Q: What does scalar-relativistic Hartree-Fock give for the isolated neutral B–O diatomic system (pair energy minus the sum of the isolated-atom energies, lowest state found) (remark: not checked against measurements)?
A: The interaction energy (0.6 Å apart) is 69.98 eV, the interaction energy (0.7 Å apart) is 32.89 eV, the interaction energy (0.8 Å apart) is 12.54 eV, the interaction energy (0.9 Å apart) is 1.846 eV and the interaction energy (1 Å apart) is -3.350 eV.

Q: What does PBEsol on rescaled r²SCAN geometries give for a free-standing 0.61 nm diameter [100] nanowire of nickel silicide (NiSi2) (Fm-3m, no. 225) (12 atoms per unit cell, composition Ni4Si8, T = 300 K, transport along the wire axis) (remark: not checked against measurements; partly reconstructed from the ideal cut; run without spin, though it may be magnetic)?
A: The ballistic conductance (Fermi level shifted by -0.2 eV) is 2.85 G₀, the ballistic conductance (Fermi level shifted by -0.1 eV) is 2.44 G₀, the ballistic conductance (Fermi level shifted by +0.1 eV) is 2.98 G₀ and the ballistic conductance (Fermi level shifted by +0.2 eV) is 2.99 G₀.

Q: What does ωB97M-V//ωB97X-D3(BJ) give for the ligand redistribution Ta(CH3)3Cl2(g) + AlH3(g) → TaH(CH3)2Cl2(g) + AlH2(CH3)(g)?
A: The Eckart tunneling factor at the highest transition state (100 °C) is 1, the Eckart tunneling factor at the highest transition state (200 °C) is 1, the Eckart tunneling factor at the highest transition state (300 °C) is 1 and the Eckart tunneling factor at the highest transition state (400 °C) is 1.

Q: What does HSE06 give for Na on Hf's site in monoclinic HfO2 (P21/c) (charge -2, spin 1/2, about C1 symmetry, nucleus: Hf with 7 O at 1.98 to 2.28 Å, 4.68 Å from the atom with the most spin) (remark: this charge is never the stable one; the isotropic part lacks core polarization)?
A: The principal ¹⁷⁷Hf hyperfine value (smallest in size) is 1.66 MHz, the principal ¹⁷⁷Hf hyperfine value (middle in size) is 1.67 MHz and the principal ¹⁷⁷Hf hyperfine value (largest in size) is 2.53 MHz.

Task: estimate the ωB97X-D3(BJ) result for gaseous CH⁺ (singlet, cation of: methylidyne).
Answer: zero-point energy 0.176 eV and harmonic wavenumber 2841 cm-1

Task: estimate the a collision-limit estimate on PBE0-D3(BJ) with Lindemann falloff result for the gas-phase reaction CH3NCH2 → CH2N + CH3 (remark: not checked against measurements).
Answer: log10 of an upper bound on the rate constant in s⁻¹ (300 °C, in 100 Pa of N2) -10.9

Q: What does transition-state theory on PBEsol with r²SCAN+rVV10's prefactor give for a single Co adatom on Cu(100) (remark: the same calculation in r2SCAN+rVV10 missed its lab check on barriers; the prefactor is assumed, and may be tenfold off)?
A: The rate per path of exchange with a surface atom (25 °C) is 0.044 s⁻¹, the rate per path of exchange with a surface atom (100 °C) is 28 s⁻¹, the rate per path of exchange with a surface atom (250 °C) is 43000 s⁻¹ and the rate per path of exchange with a surface atom (400 °C) is 2.5e+06 s⁻¹.

Q: What does r2SCAN give for ScPdSi (Pnma) (r2SCAN structure, axes b < a < c)?
A: The product ρλ of resistivity and mean free path (constant mean free path, along a) is 31.3 ×10⁻¹⁶ Ω m², the product ρλ of resistivity and mean free path (constant mean free path, along b) is 9.91 ×10⁻¹⁶ Ω m², the product ρλ of resistivity and mean free path (constant mean free path, along c) is 31.1 ×10⁻¹⁶ Ω m² and the product ρλ of resistivity and mean free path (constant mean free path, from the conductivity's mean over directions) is 18.2 ×10⁻¹⁶ Ω m².

Q: What does HSE06 give for interstitial H in amorphous In-Ga oxide (In:Ga = 3:1) (mean over 16 sites with 3 In around the hydroxyl's O) (remark: a learned potential made the glass; not checked against measurements)?
A: The lowest single-hop barrier (charge +1, the proton moves to another O) is 0.59 eV.

Q: What does rev-vdW-DF2//r²SCAN+rVV10 give for the reaction WF6 → WF5* + F* at a full inhibitor layer of bis(dimethylamino)dimethylsilane (bound by SiMe2(NMe2)2 → SiC4H12N* + C2H6N*; 1.1 per nm²), less one molecule per cell, on clean TiN(100) (simulation cell cross-section 1.78 nm²) (remark: not checked against measurements; its electronic state is in doubt)?
A: The transition-state energy (relative to the separated reactants) is -2.64 eV, the activation barrier (from the adsorbed state) is 0.60 eV, the shift of the transition-state energy by the inhibitor (inhibited less uninhibited surface, each at its best site) is -0.29 eV and the reaction energy (from the separated reactants to the adsorbed products) is -4.15 eV.

Task: estimate the LAK on r²SCAN geometries result for an In atom (bonded to 5 O at 2.05 to 2.43 Å) in amorphous InGaZnO4 with a low mass density of 5.53 g cm⁻³ (sample 4, generated by quenching, no defect introduced) (remark: such values missed their lab check, which had only other elements; a learned potential made the glass).
Answer: quadrupole coupling C_Q of ¹¹⁵In -205 MHz

Q: What does ωB97M-V//ωB97X-D3(BJ) give for the gas-phase dissociation MoCp2(OH)2⁺ → MoCp2(OH)⁺ + OH (remark: not checked against measurements)?
A: The dissociation energy at 0 K is 2.32 eV.

Task: estimate the r²SCAN ΔSCF on r²SCAN+rVV10 geometries result for an Al atom (bonded to 3 C, and to 2 Ni and Al of the surface) of intact adsorbed AlMe3 on clean NiAl(110) (coverage 1.08 × 10¹⁴ cm⁻²) (remark: not checked against measurements).
Answer: core-level Al 2p3/2 binding-energy shift (relative to Al bonded to 3 C in gaseous AlMe3, after adding the adsorbate-free surface's work function) -2.17 eV, initial-state part of the Al 2p3/2 shift (relative to Al bonded to 3 C in gaseous AlMe3, after adding the adsorbate-free surface's work function) 0.63 eV and final-state (screening) part of the Al 2p3/2 shift (relative to Al bonded to 3 C in gaseous AlMe3, after adding the adsorbate-free surface's work function) -2.80 eV

Q: What does PW6B95-D3(BJ)//ωB97X-D3(BJ) give for the gas-phase protolysis WH2Cp2 + CH3OH → WH(CH3O)Cp2 + H2 (remark: the same calculation in ωB97M-V missed its lab check on activation energies)?
A: The activation enthalpy at 298 K (from separated reactants, singlet path) is 219.3 kJ/mol.

Task: estimate the r²SCAN+rVV10 result for polar o-HfO2 with 12.5% of the cations replaced by Te (zero stress, single Hf28Te4O64 SQS, single domain, axis 1 ∥ long axis, axis 3 ∥ P (fluorite reference)) (remark: not checked against measurements).
Answer: elastic constant C11 370 GPa, elastic constant C22 363 GPa, elastic constant C33 367 GPa, elastic constant C23 126 GPa, elastic constant C13 117 GPa and elastic constant C12 158 GPa

Task: estimate the ωB97X-D3(BJ) result for gaseous Sn(SH)2⁻ (doublet, anion of: bis(sulfanyl)tin).
Answer: zero-point energy 0.470 eV, lowest harmonic wavenumber 99 cm-1 and highest harmonic wavenumber 2746 cm-1

Q: What does LAK give for La2Ni2Zn (Immm) (r2SCAN structure, axes a < b < c)?
A: The product ρλ of resistivity and mean free path (constant mean free path, along a) is 12.3 ×10⁻¹⁶ Ω m², the product ρλ of resistivity and mean free path (constant mean free path, along b) is 16.7 ×10⁻¹⁶ Ω m², the product ρλ of resistivity and mean free path (constant mean free path, along c) is 27.5 ×10⁻¹⁶ Ω m² and the product ρλ of resistivity and mean free path (constant mean free path, from the conductivity's mean over directions) is 16.9 ×10⁻¹⁶ Ω m².

Q: What does HSE06 give for interstitial Zn in zinc-blende GeSi (F-43m) (ordered model, neutral) (remark: from a small supercell, whose images affect the defect strongly)?
A: The on-site force constant of Zn (in any direction) is 6.0 eV/Å².

Task: estimate the r²SCAN + T-matrix and Boltzmann transport result for substitutional Ge on the Be site in wurtzite BeO (defect charge q = 0, orientation-averaged) (remark: this method missed its lab check).
Answer: lattice thermal conductivity at 300 K (1e17 defects/cm³) 352 W/(m K), lattice thermal conductivity at 300 K (1e18 defects/cm³) 342 W/(m K), lattice thermal conductivity at 300 K (1e19 defects/cm³) 281 W/(m K), lattice thermal conductivity at 300 K (1e20 defects/cm³) 119 W/(m K) and lattice thermal conductivity at 300 K (1e21 defects/cm³) 25.6 W/(m K)

Q: What does r²SCAN+rVV10//rev-vdW-DF2 give for the reaction Ru(dmbd)(CO)3* → Ru(dmbd)(CO)2* + CO* on Ru(0001) precovered with 7.5 NH per nm² (1.59 nm² cell, dmbd: 2,3-dimethylbutadiene) (remark: the same calculation in rev-vdW-DF2 missed its lab check on clean surfaces' barriers)?
A: The activation barrier from the adsorbed reactant is 0.17 eV, the energy of the transition state relative to the gas-phase reactant is -3.47 eV and the energy of the transition state less that on the clean surface, both relative to the gas is 0.75 eV.

Task: estimate the r2SCAN result for C at the Σ7 (321) symmetric tilt boundary with a [-111] tilt axis in bcc molybdenum (interstitial site, solute coverage 5.38 atoms/nm²) (remark: the solute changed the boundary's structure).
Answer: shortest C-Mo distance 2.16 Å, Bader charge of the C solute -1.39 e and expansion normal to the boundary, relative to the clean one 0.09 Å

Task: estimate the r2SCAN result for F trapped at a vacancy of Zr in ZrN (Fm-3m) (F next to 3 Zr and 4 N, including the vacancy's formation, F taken from F2 gas, removed Zr referred to the pure element) (remark: not checked against measurements).
Answer: solution energy (without zero-point energy) 0.84 eV and solution energy (with zero-point energy) 0.88 eV

Q: What does scalar-relativistic Hartree-Fock give for an isolated pair of neutral Sb and Tl atoms (lowest electronic state found, relative to the separate atoms) (remark: not checked against measurements)?
A: The interaction energy (0.4 Å apart) is 8905.3 eV, the interaction energy (0.45 Å apart) is 6246.4 eV, the interaction energy (0.5 Å apart) is 4541.1 eV, the interaction energy (0.6 Å apart) is 2568.2 eV, the interaction energy (0.7 Å apart) is 1498.2 eV and the interaction energy (0.8 Å apart) is 904.4 eV.

Q: What does ωB97M-V/SMD//B3LYP-D4 give for the aqueous oxidation of the Ge-Ge bond of GeH(SiH3)2-GeH3 (a cluster model of SiGe) by HO2⁻ (3 more waters included explicitly, 1 mol dm⁻³ etchant, oxidation proceeds stepwise) (remark: this method missed its lab check; ωB97M-V's barriers for Ge and SiGe are far above those from measured etch rates)?
A: The Gibbs energy barrier at 25 °C (largest rise from the reactants or any minimum reached first) is 115.7 kJ/mol, the log10 of the Eyring rate per bond in s⁻¹ (25 °C, 1 mol/L of etchant) is -7.5 and the log10 of the second-order Eyring rate constant per bond in L mol⁻¹ s⁻¹ (25 °C, dilute limit) is -7.5.